Calculated properties

Task: estimate the r2SCAN+rVV10, from the Fermi surface result for KSrNi4As4 (Cmmm).
Answer: average plasma frequency 4.11 eV

Task: estimate the r2SCAN, from the Fermi surface result for Zr2NCl2 (R-3m).
Answer: average plasma frequency 4.31 eV

Q: What does r2SCAN+rVV10, from the Fermi surface give for RbHfSe2 (R-3m)?
A: The average plasma frequency is 3.72 eV.

Task: estimate the r2SCAN+rVV10, from the Fermi surface result for ZrRhPb (P-62m).
Answer: average plasma frequency 2.66 eV

Q: What does r2SCAN, from the Fermi surface give for B2 YIr (Pm-3m)?
A: The average plasma frequency is 3.70 eV.

Task: estimate the PBEsol, from the Fermi surface result for PaWBeB (P212121).
Answer: average plasma frequency 1.87 eV

Q: What does r2SCAN, from the Fermi surface give for La3GeN (Pnma)?
A: The average plasma frequency is 1.84 eV.

Q: What does r2SCAN, from the Fermi surface give for ZrAuAl (Pnma)?
A: The average plasma frequency is 3.17 eV.

Task: estimate the r2SCAN, from the Fermi surface result for W2MnB2 (P4/mbm).
Answer: average plasma frequency 4.08 eV

Task: estimate the r2SCAN+rVV10, from the Fermi surface result for YTe5 (P4/nmm).
Answer: average plasma frequency 7.06 eV

Q: What does r2SCAN, from the Fermi surface give for LaFe2P2 (I4/mmm)?
A: The average plasma frequency is 2.03 eV.

Task: estimate the r2SCAN, from the Fermi surface result for LaPdBi2 (P4/nmm).
Answer: average plasma frequency 3.96 eV

Task: estimate the r2SCAN, from the Fermi surface result for Ta2V3Ga (P6_3/mmc).
Answer: average plasma frequency 3.46 eV

Task: estimate the r2SCAN, from the Fermi surface result for Ta4NiB (P4/mcc).
Answer: average plasma frequency 2.63 eV